Compound & Space group & Functional & G (polycrystalline average) [GPa] & E_iso [GPa] & Polycrystalline Poisson's ratio ν & Single-crystal elastic constant C11 [GPa] & Single-crystal elastic constant C12 [GPa] & Single-crystal elastic constant C13 [GPa] & experiment \\
\hline
YB₆ & #221 & PBE0 & 76.3 & 201 & 0.316 & 485 & 30.3 & 30.3 & Young's modulus = 383 GPa \\